Simulation summary

| Compound | Space group | Case | Method | Remark | Result |
|---|---|---|---|---|---|
| clean (110) surface of tungsten | - | 1,3-dimethylimidazol-2-ylidene adsorbed, in-plane cell area 1.13 nm² | r2SCAN+rVV10 | - | shortest carbon–tungsten distance, from the molecule to the surface 2.11 Å; shortest nitrogen–tungsten distance, from the molecule to the surface 2.10 Å; increase in d(C-C) over its gas-phase value for the adsorbed molecule's most stretched C-C bond 8 %; adsorbate net charge from Bader analysis -1.21 e |
| gas-phase reaction Zn(OEt)2 → ZnH(OEt) + MeCHO | - | - | transition-state theory on CCSD(T)//PBE0-D3(BJ) | not checked against measurements | log10(k∞/s⁻¹) at 200 °C -3.1; log10(k∞/s⁻¹) at 300 °C -0.2; log10(k∞/s⁻¹) at 400 °C 1.8 |
| gas-phase reaction La(OiPr)3 + H2O → La(OH)(OiPr)2 + iPrOH | - | - | CCSD(T)//PBE0-D3(BJ) | not checked against measurements; the saddle lies below the separated products; the reactants first form a complex; the barrier from the reactants' complex may be much higher | H$_{TS}$ − ΣH(separated reactants) at 298 K, one step -65.4 kJ mol⁻¹ |
| InGaZnO$_{4}$ in the amorphous phase | - | Ga atom (bonded to 4 O; 3.22 Å from the defect) at an O vacancy holding one H (charge -1; as H on metal; the missing O was bonded to 2 In, 1 Ga and 1 Zn; nearest metals In at 2.1 Å, Ga at 2.1 Å, Zn at 2.2 Å, In at 2.3 Å and Zn at 3.3 Å) | r2SCAN meta-GGA | such values missed their lab check; a learned potential made the glass; it may ionize in a larger cell; metals trap two of the electrons, and in HSE06 such forms are almost never as stable as charge +1 | ⁷¹Ga quadrupolar coupling constant C_Q -20.2 MHz; η (EFG) 0.71 |
| amorphous HfO2 with 6.7 OH per nm² | - | reaction O-H* + Ru(tmm)(CO)3 → O-Ru(CO)3(tmm·H)* (Ru(tmm)(CO)3 = tricarbonyl(trimethylenemethane)ruthenium) at a full inhibitor layer of trimethoxy(propyl)silane (bound by Si(nPr)(OMe)3 + H* → SiC5H13O2* + CH4O; 2.5 per nm²), less one molecule per cell,, 1.19 nm² cell, gas at 10 Pa | transition-state theory on HSE06-D3(BJ)//r2SCAN+rVV10 | not checked against measurements; one patch of a glass that a learned potential made; other bonds change too; with estimated vibrations | lg(k$_{rev}$/s⁻¹), T = 250 °C -4.1 |
| In-Ga-Zn oxide (amorphous, 5:1:3 metal atomic ratio) | - | H on metal at an O vacancy holding one H (charge +1) | HSE06 on r2SCAN geometries | such values missed their lab check, which had only other elements; a learned potential made the glass; some sites aren't minima in HSE06; some sites include a lasting rearrangement of the glass | ²H nuclear quadrupole coupling constant C_Q (mean absolute value, 12 sites) 0.055 MHz; minimum magnitude of the ²H quadrupolar coupling constant C_Q over 12 sites 0.040 MHz; max. absolute ²H QCC (C_Q, 12 sites) 0.068 MHz; standard deviation (1σ) of the magnitude of the ²H quadrupolar coupling constant C_Q over 12 sites 0.009 MHz |
| monoclinic ZrO2 | P21/c | Fe on Zr's site, charge +2, spin 3, about C1 symmetry, nucleus: O with 1 Fe at 1.80 Å and 2 Zr at 2.18 to 2.21 Å, 1.8 Å from the atom with the most spin | DD-PBE0 on HSE06 geometries | - | ¹⁷O A$_{iso}$ -4.63 MHz; b(¹⁷O) in A∥ = a + 2b -3.51 MHz; eQV_zz/h at the ¹⁷O nucleus -4.64 MHz; spin density integrated over the atom's Voronoi cell 0.154 electrons |
| rhombohedral YOF | R-3m | Ti on Y's site | HSE06 hybrid DFT | less sure for a partly filled d or f shell; the host's gap may be too narrow; this method missed its lab check | donor level (0/+) above E$_{v}$ 4.08 eV; donor ionization energy (0/+) 2.55 eV; acceptor ionization energy (-/0) 5.11 eV; acceptor level (-/0) below E$_{c}$ 1.52 eV |
| HF-mediated Si–N bond cleavage in the SiF$_{3}$-N(SiH$_{3}$)$_{2}$ cluster model of SiN_x in water | - | associative pathway, 3 additional explicit waters, etchant concentration 1 mol/L | ωB97M-V/C-PCM//B3LYP-D4 | this method missed its lab check; ωB97M-V's Si-N barriers are far below those from measured etch rates | Gibbs free energy barrier at 25 °C (largest rise from the reactants or any preceding minimum) 44.6 kJ mol⁻¹; log10 of the per-bond transition state theory rate in s⁻¹ at 25 °C in 1 M etchant 5.0 |
| monoclinic HfO$_{2}$, space group P21/c, with La on 12.5% and Nb on 12.5% of cation sites | - | fully relaxed, single Hf$_{24}$La$_{4}$Nb$_{4}$O$_{64}$ SQS | HSE06 hybrid DFT | not checked against measurements | theoretical bandgap energy (counting any defect levels) 4.45 eV |
| a-InGaO (In:Ga = 1:5) | - | H atom (neighbours Ga at 1.64 Å (which has 4 O), Ga at 1.83 Å (4 O); nearest O at 2.41 and 2.60 Å) at an O vacancy holding one H (charge 0; as H on metal; the missing O was bonded to 3 Ga; nearest metals Ga at 1.7 Å, Ga at 1.9 Å, Ga at 2.2 Å, In at 3.1 Å and Ga at 3.4 Å) | LAK on r2SCAN geometries | a learned potential made the glass; this form is never the stable one in HSE06 | l = 0 component of the spin population in the atom's PAW augmentation sphere 0.003 electrons |
| Ta$_{3}$N$_{5}$ glass | - | reaction Ta-N + H2O → Ta-OH + H-N of one molecule with one Ta-N bond, attack on the Ta of one TaN6 unit, at a 1.93 Å bond selected for a low-lying TS and product, leaving N shared by 2 Ta at an angle of 145° | rev-vdW-DF2 on r2SCAN+rVV10 geometries | barely checked against measurements; a learned potential made the glass; other bonds change too; probably about 0.2 eV too low, to judge by coupled cluster on molecules; the search is unsure in glasses with a metal; the attacked bond doesn't fully break | transition state energy E$_{TS}$ (referenced to the free gas and pristine glass) -0.23 eV |
| rock salt SnP | - | - | HSE06 hybrid DFT | not checked against measurements | areal ballistic conductance for transport normal to the (001) plane 0.728 ×10¹⁵ S/m²; areal ballistic conductance for transport normal to the (110) plane 0.830 ×10¹⁵ S/m²; areal ballistic conductance for transport normal to the (111) plane 0.872 ×10¹⁵ S/m²; orientation-averaged ballistic conductance per unit area 0.815 ×10¹⁵ S/m² |
| single gas-phase pair of neutral Mg and Si atoms | - | b = 0 trajectory on the lowest electronic state found, as a function of relative translational energy | scalar-relativistic MP2 | not checked against measurements | minimum approach distance at an energy of 1000 eV 0.3659 Å; minimum approach distance at an energy of 3000 eV 0.2251 Å |
| gas-phase reaction Mo(CO)5(PMe3) → Mo(CO)5 + PMe3 | - | - | r2SCAN-D4//PBE0-D3(BJ) | this method missed its lab check | bond dissociation energy at 298 K (as an enthalpy) 191.2 kJ mol⁻¹ |
| surface-bound SiClCH2CHCH2 on silicon-terminated NiSi2(111) | - | - | rev-vdW-DF2 | this method missed its lab check | ΔE$_{form}$ (ref. CH$_{4}$(g), SiH$_{4}$(g), HCl(g), H$_{2}$(g)) 0.87 eV |
| a-GaZnO (Ga:Zn = 1:5) | - | O atom (bonded to 1 Ga and 3 Zn; 3.87 Å from the defect) at interstitial H (charge -1; as a hydroxyl; nearest metals Zn at 2.4 Å, Zn at 2.4 Å, Zn at 2.4 Å, Ga at 2.9 Å and Zn at 2.9 Å) | r2SCAN meta-GGA | not checked against measurements; a learned potential made the glass; metals trap two of the electrons, and in HSE06 such forms are almost never as stable as charge +1; without the cell's charged background, about 0.2 eV higher per unit of positive charge; with the core hole its sign may differ | O 1s XPS binding energy shift (initial-state approximation) referenced to the mean of all O sites in the defect-free film 0.53 eV; initial-state O 1s core-level shift (CLS) from the same atom's binding energy in the pristine structure 0.05 eV |
| Zn(acac) adsorbed on Ir(111) | - | acac: acetylacetonate | r2SCAN+rVV10//rev-vdW-DF2 | the same calculation in rev-vdW-DF2 missed its lab check | ΔE$_{f}$ [Zn(s), CH$_{4}$(g), H$_{2}$O(g), H$_{2}$(g) reference] 3.62 eV |
| gas-phase reaction MgCp(SiH3) → MgCp + SiH3 | - | - | a collision-limit estimate on ωB97M-V//PBE0-D3(BJ) | not checked against measurements | log10 of an upper bound on the high-pressure rate constant in s⁻¹ at 200 °C -11.5; log10 of an upper bound on the high-pressure rate constant in s⁻¹ at 300 °C -6.3; log10 of an upper bound on the high-pressure rate constant in s⁻¹ at 400 °C -2.7 |
| aqueous reaction of the HF$_{2}$⁻ ion with SiF$_{3}$-OB(OH)$_{2}$ (a model cluster for borosilicate glass) that breaks the Si–O bond | - | associative pathway, 3 additional explicit waters, etchant concentration 1 mol/L | ωB97M-V/C-PCM//B3LYP-D4 | this method missed its lab check; no saddle was found, so a constrained structure stands in for it | Gibbs energy of activation Δ‡G for TS1 measured from the isolated reactants (formation of the Si-F bond, 25 °C) 19.3 kJ mol⁻¹ |
| clean (110) surface of molybdenum | - | reaction SiMe3Cl → C3H8ClSi* + H* (by C-H scission; SiMe3Cl = chlorotrimethylsilane), in-plane cell area 1.12 nm² | rev-vdW-DF2//r2SCAN+rVV10 | not checked against measurements | reaction energy before product desorption, relative to the separated reactants, with the surface annealed -1.51 eV |
| thermal ALD of NiSi on Ni/Si-terminated NiSi(111) from Ni(Me-amd)2, then SiHCl3, then H2 | - | doses: 10 Pa for 2 s then 100 Pa for 10 s then 100 Pa for 10 s, with 5 s purges, Me-amd: N,N'-dimethylacetamidinate | a mean-field microkinetic model on RPBE//rev-vdW-DF2 (worse than guessing on published processes) | this model missed its lab check; growth from the precursor alone may be false; the precursor already loosens a ligand as it lands; the model has no sink for the precursor's carbon, so any that stays limits growth; no growth of NiSi, with solid C favoured; that may be false, as this functional puts deposition too far uphill; not yet steady | net Ni loading per cycle at T = 200 °C 0.031 atoms/nm²; net Si loading per cycle at T = 200 °C 0.00 atoms/nm² |
| α-quartz SiO2 | P3221 | interstitial Na, charge 0, spin 1/2, about C1 symmetry, nucleus: O with 2 Si at 1.60 to 1.61 Å, 3.73 Å from the atom with the most spin | HSE06 hybrid DFT | this charge is never the stable one | ¹⁷O A$_{iso}$ -11.0 MHz; b(¹⁷O) in A∥ = a + 2b -1.00 MHz; eQV_zz/h at the ¹⁷O nucleus -5.53 MHz; quadrupole asymmetry parameter 0.15; spin density integrated over the atom's Voronoi cell 0.027 electrons; local s-channel spin population (PAW-sphere projection) 0.001 electrons |
| gas-phase reaction Cr(CO)5(py) → Cr(CO)5 + pyridine | - | py: pyridine | ωB97M-V//PBE0-D3(BJ) | this method missed its lab check | bond dissociation energy at 298 K (as an enthalpy) 129.5 kJ mol⁻¹; free energy change ΔG for the reaction at 298 K, 1 bar 78 kJ mol⁻¹; free energy change ΔG for the reaction at 500 K, 1 bar 40 kJ mol⁻¹; free energy change ΔG for the reaction at 700 K, 1 bar 2 kJ mol⁻¹ |